DFT results

Calculations on MgSn3Zn2O6 (Cmm2) with r²SCAN+D3(BJ) yield an electron effective mass m* of 0.60 m0.

With r²SCAN+rVV10, we obtain for BeMg7S6Se2 (P3m1) an electron effective mass m* of 0.27 m0.

Calculations on CTe2 (Pbcn) (under biaxial strain of +0.8% in the (001) plane) with LDA (remark: doubtful) yield an electron effective mass m* of 0.69 m0.

With PBEsol, we obtain for Mg4SiGe3P2As6 (P1) (uniaxial strain ε = -1.5% along [001]) an electron effective mass m* of 0.14 m0.